Simulation summary

Formula	Symmetry	Method	Remark	Formation energy referenced to the Fm-3m phases of BaS and BaO [meV atom⁻¹]
tetragonal Ba2SO	P4/mmm	DFT (PBEsol)	doubtful: the cell and its end members may not have kept one structure	215.8